r²SCAN gives CaLaGe (space group P-62m, no. 189) a logarithmic volume derivative of the magnetic moment of 0.27 and a bulk modulus of 48.2 GPa.

r²SCAN gives Sr2Co2P2N (space group C2/m, no. 12) a logarithmic volume derivative of the magnetic moment of 2.39 and a bulk modulus of 74.6 GPa.

r²SCAN predicts that Y8CoIn3 (space group P63mc, no. 186) has a logarithmic volume derivative of the magnetic moment of 2.51 and a bulk modulus of 53.6 GPa.

r²SCAN predicts that Fe4Pd5Pt4 (space group I4/m, no. 87) has a logarithmic volume derivative of the magnetic moment of 0.20 and a bulk modulus of 204 GPa.

r²SCAN predicts that Ni2PtAl (space group I-4m2, no. 119) has a logarithmic volume derivative of the magnetic moment of 1.90 and a bulk modulus of 209 GPa.

r²SCAN predicts that FeRhIr (space group P3m1, no. 156) has a logarithmic volume derivative of the magnetic moment of 1.12 and a bulk modulus of 252 GPa.

r2SCAN+rVV10 gives LaYBi (space group P4/nmm) a logarithmic volume derivative of the magnetic moment of 1.19 and a bulk modulus of 55.7 GPa.

r²SCAN predicts that Ca2MnGe2 (space group C2/m, no. 12) has a logarithmic volume derivative of the magnetic moment of 0.32 and a bulk modulus of 54.4 GPa.

r²SCAN gives Sc2ZrGa4 (space group Immm, no. 71) a logarithmic volume derivative of the magnetic moment of -2.24 and a bulk modulus of 89.8 GPa.

r²SCAN gives Ti3Fe2Cu (space group P4/mmm, no. 123) a logarithmic volume derivative of the magnetic moment of 3.66 and a bulk modulus of 124 GPa.

r²SCAN predicts that FeNiIr6 (space group P4/mmm, no. 123) has a logarithmic volume derivative of the magnetic moment of 1.70 and a bulk modulus of 310 GPa.

r²SCAN gives NbMn2Pt9 (space group P4/mmm) a logarithmic volume derivative of the magnetic moment of 0.38 and a bulk modulus of 238 GPa.

r²SCAN gives Ti4VIr3 (space group I4/mmm) a logarithmic volume derivative of the magnetic moment of 22.3 and a bulk modulus of 217 GPa.

r²SCAN predicts that FePt3 (space group Cmmm, no. 65) has a logarithmic volume derivative of the magnetic moment of 0.48 and a bulk modulus of 243 GPa.

r²SCAN gives CaCr2As2 (space group I4/mmm, no. 139) a logarithmic volume derivative of the magnetic moment of 0.53 and a bulk modulus of 61.4 GPa.

r²SCAN gives Nb3Mn2Fe (space group P4/mmm, no. 123) a logarithmic volume derivative of the magnetic moment of 2.41 and a bulk modulus of 211 GPa.

r²SCAN gives Sr2MnRh3Ge4 (space group P-4m2, no. 115) a logarithmic volume derivative of the magnetic moment of 0.51 and a bulk modulus of 97.2 GPa.

r²SCAN gives antiperovskite Co3SnC (space group Pm-3m) a logarithmic volume derivative of the magnetic moment of 1.05 and a bulk modulus of 218 GPa.

r²SCAN predicts that MnRh4ZnGa2 (space group P4/mmm, no. 123) has a logarithmic volume derivative of the magnetic moment of 0.44 and a bulk modulus of 203 GPa.

r²SCAN predicts that EuAuAl (space group Pnma, no. 62) has a logarithmic volume derivative of the magnetic moment of 0.04 and a bulk modulus of 71.4 GPa.

r²SCAN gives SrCoRhGe2 (space group I-4m2, no. 119) a logarithmic volume derivative of the magnetic moment of 6.22 and a bulk modulus of 75.4 GPa.

r²SCAN gives HfCoPtZn (space group F-43m, no. 216) a logarithmic volume derivative of the magnetic moment of 0.91 and a bulk modulus of 174 GPa.

r²SCAN gives VMn4Ga3 (space group P4/mmm, no. 123) a logarithmic volume derivative of the magnetic moment of 0.85 and a bulk modulus of 92.6 GPa.

r²SCAN gives Tb2MnGa6 (space group Fm-3m) (remark: 4f moments left out) a logarithmic volume derivative of the magnetic moment of 1.13 and a bulk modulus of 83.7 GPa.

r²SCAN gives VCr2Rh5 (space group I4/mmm, no. 139) a logarithmic volume derivative of the magnetic moment of 1.77 and a bulk modulus of 215 GPa.

r²SCAN gives Ba3Al (space group Cmcm) a logarithmic volume derivative of the magnetic moment of 0.66 and a bulk modulus of 11.2 GPa.

r²SCAN predicts that Sc2FeCo5B2 (space group P4/mbm, no. 127) has a logarithmic volume derivative of the magnetic moment of 1.19 and a bulk modulus of 190 GPa.

r²SCAN predicts that Mg2Co (space group Fddd) has a logarithmic volume derivative of the magnetic moment of 0.91 and a bulk modulus of 66.4 GPa.

r²SCAN predicts that Zr6FeZn5 (space group Immm, no. 71) has a logarithmic volume derivative of the magnetic moment of 2.93 and a bulk modulus of 111 GPa.

r²SCAN predicts that VZn2Ga (space group P4/mmm, no. 123) has a logarithmic volume derivative of the magnetic moment of 5.26 and a bulk modulus of 110 GPa.

r2SCAN+rVV10 gives La2MgN (space group R3m, no. 160) a logarithmic volume derivative of the magnetic moment of 1.54 and a bulk modulus of 44.3 GPa.

r²SCAN gives BaCa2LaRu (space group P4/mmm, no. 123) a logarithmic volume derivative of the magnetic moment of 1.60 and a bulk modulus of 26.8 GPa.